| crystal | case | theory | remark | Zr 3d5/2 BE (vs. E_vac of the adsorbate-free surface, one-point calibration to experiment) [eV] |
|---|---|---|---|---|
| hydroxylated monoclinic ZrO2 (-111) facet with 4.5 μ-OH groups per nm² | surface Zr atom (bonded to 6 O, and to N of the adsorbate; 1.7 Å below the adsorbate-free surface's top heavy atom) beside the adsorbed product of the step OH* + aniline → NHPh* + H2O, adsorbate coverage of 0.75 per nm² | PBEsol ΔSCF on r2SCAN+rVV10 geometries | its lab check passed, but had no case like this; its calibration, in a metal, may not carry over; the product may have lower forms; less sure for a transition metal in a compound | 185.46 |